DFT results

At the HSE06 level, double perovskite Ba$_2$YSbO$_6$ shows a calculated band gap of 5.73 eV.
According to r²SCAN+rVV10 with independent particles and r²SCAN+rVV10's gap, where absorption reaches 1 per μm, Ca2BiCl (R-3m) (gap: own, wavelength: 2000, thickness: 500) has a photon energy at which absorption reaches 1 per μm of 1.04 eV.
At the r²SCAN+rVV10 level, NaTaN$_2$ (R$\bar{3}$m) shows a calculated band gap of 1.60 eV.
According to r²SCAN, K$_2$PbO$_3$ (Cmc2$_1$) has an electronic permittivity by r2SCAN of 3.35.
At the BEEF-vdW level, YAgCdP$_2$ (P3m1) shows a volume of 21.4 Å³ per atom.
At the r²SCAN level, hexagonal LiZnSb (P6$_3$mc) shows a lattice thermal conductivity in its best direction at 300 K by the Boltzmann equation in r2SCAN of 2.35 W/(m K), a free path beyond which half of the heat is carried at 300 K by the Boltzmann equation in r2SCAN of 10.4 nm and a mean lattice thermal conductivity with one isotope of each element at 300 K by the Boltzmann equation in r2SCAN of 2.11 W/(m K).
At the HSE06 level, Tl$_2$CdGeTe$_4$ (I$\bar{4}$2m) shows a calculated band gap of 0.71 eV.
According to r²SCAN, Sr$_2$SbBr (R$\bar{3}$m) has an electronic permittivity of 5.72.